At the ωB97M-V//ωB97X-D3(BJ) level, electron-impact ion-pair formation from gas-phase IrOI giving IrI⁺ and O⁻ (remark: not checked against measurements; unsure, as CCSD(T) disagrees; a ground state's spin is unsure; spin-contaminated) shows a thermochemical threshold energy at 0 K of 11.78 eV. According to B3LYP-D4/C-PCM, the intermediate in the aqueous cleavage of the Si-O bond of Si(CH3)2F-OSiH3 (a cluster model of a low-k organosilicate) by F⁻ (3 further explicit waters, etchant at 1 mol/L, associative path; at this point: adduct) has a Si-O distance (bond to the leaving group) of 1.681 Å. At the DD-PBE0 on r2SCAN+rVV10 geometries level, perovskite-type SrTiO₃ in which barium replaces 4 of the strontium atoms in 8 formula units (one quasi-random cell, (001) film at +2% biaxial strain, space group Ama2) (remark: not checked against measurements; for one orientation of the dopants) shows a computed band gap of 3.78 eV. At the r2SCAN + T-matrix and Boltzmann transport level, a Hf atom occupying a Be lattice site in alpha-BeO (+2 charge state, 1 × 10²⁰ defects per cm³, excluding scattering by free carriers, isotropic average) (remark: this method missed its lab check on dopants that give free carriers; rough, as an atom is too loosely held to be harmonic) shows a lattice thermal conductivity at 300 K (with only the defect's mass change) of 182 W/(m K). According to B2GP-PLYP-D3(BJ)//ωB97X-D3(BJ), neutral loss of PH₃ on electron ionization of gaseous Mo(CO)(PH₃) (products: Mo(CO)⁺ + PH₃ + 2 e⁻) (remark: not checked against measurements; a ground state's spin is unsure; the neutral has a lower form) has a thermochemical threshold energy at 0 K of 7.73 eV. According to optB88-vdW//rev-vdW-DF2, loss of one I atom from adsorbed AlH(CH₃)I to the surface, forming AlH(CH₃)* and I*, on Al-terminated Al₃Ta(110) (remark: this method puts whole depositions too far uphill) has a reaction energy (each species adsorbed separately) of 0.31 eV. At the rev-vdW-DF2 level, the reaction Mo((CH3)3CN)2(N(CH3)2)2* → Mo((CH3)3CN)2(CH3NCH2)(N(CH3)2)* + H* on Mo(111) (remark: this method puts whole depositions too far uphill) shows a reaction energy (each species adsorbed separately) of -0.84 eV. At the r2SCAN level, La migration by the interstitial mechanism in diamond cubic Si (space group Fd-3m) (path: the lowest for long-range travel, charge +3) (remark: a change of spin could lower the barrier; this method missed its lab check) shows a lowest principal value of the saddle's elastic dipole less the ground state's orientation average (positive if it expands the crystal) of -5.3 eV, a middle principal value of the saddle's elastic dipole less the ground state's orientation average (positive if it expands the crystal) of -4.9 eV and a highest principal value of the saddle's elastic dipole less the ground state's orientation average (positive if it expands the crystal) of 10.5 eV.